vdW-DF3-opt2 gives Te-site I (site 3 of 3) in Sr2GeTe4 [Ama2, #40] (1 out of 16) (remark: doubtful: it includes the strain energy of another functional's geometry) an energy of substitution of -0.53 eV.
r2SCAN+SOC predicts that neutral H in an interstitial position in CaLa2Ru [C2/m, #12] (24-atom supercell) has an electronic density of states near the Fermi level (within about 0.4 eV) of 0.744 states/eV per atom.
mTASK gives In2SnTeO8 [Cmmm, #65] an orientationally averaged effective hole mass (harmonic average) of 1.603 m_e.
r2SCAN+D3(BJ) predicts that Zr-site Mg in reidite (zirconium(IV) silicate) [I41/a, #88] (1 out of 8) has a total magnetic moment per cell of 2 μ_B and a largest on-site spin moment of 0.177 μ_B.
PBEsol+DMFT gives a neutral Ru vacancy in La2RuSi [R3m] (28-atom cell) a largest persistent d-electron local moment in the paramagnet of 0.058 μ_B and an instantaneous d-shell moment (maximum over sites) of 1.467 μ_B.
DFT-r2SCAN gives Se-site As in Cu2HgGeS2Se2 [C2, #5] (1 out of 8) a unit-cell parameter a of 12.16 angstrom, a b-axis length of 5.624 angstrom, a c-axis length of 5.645 angstrom, an average nearest-neighbor distance at the 4-coordinate dopant site of 2.419 angstrom and a per-atom volume change ΔV/V0 of -0.131 %.
PET-OMAD-S (machine-learned potential) gives neutral H in an interstitial position in Ba2GaTe4 [P21/m, #11] (vs. pure elements, 28 atoms/cell) an E_form of 0.48 eV.
DFT (LDA) gives a neutral vanadium self-interstitial in Mo3VTe8 [Pmm2, #25] (vs. pure elements, 24 atoms/cell) (remark: doubtful: it includes the strain energy of another functional's geometry) an E_form of -0.20 eV.
DFT-HSE06 gives a neutral As antisite on the Bi site in Pd5BiAs [P4/mmm, #123] (vs. pure elements, 28 atoms/cell) (remark: doubtful: it includes the strain energy of another functional's geometry) an E_form of 0.56 eV.
DFT-r2SCAN predicts that MoRuRhCo [Pmm2, #25] has an electronic density of states near the Fermi level (within about 0.4 eV) of 0.801 states/eV per atom.
TASK gives a (100) surface slab of Sr2In2O5 (roughly 14 angstroms thick, using the ordered phase's crystallographic axes) an electron affinity χ of 0.94 eV.
DFT (LDA) predicts that Ru substituting for In in YInO3 [P63cm] (1 in 6) (remark: doubtful: it includes the strain energy of another functional's geometry) has an energy of substitution of 3.84 eV.